Calculated properties

Q: What does rev-vdW-DF2 give for the band of the Si-O stretch of OH bonded to Hf and Si (one mode per cell) at the reacting site after the step O-H* + Hf(NEtMe)4 → O-Hf(NEtMe)3* + HNEtMe on Q³ α-cristobalite SiO$_{2}$(101) surface (4.9 SiOH nm⁻²) (1.6 nm² cell) (remark: such values missed their lab check in r2SCAN+rVV10; the product may have lower forms)?
A: The vibrational frequency in the harmonic approximation is 841 1/cm.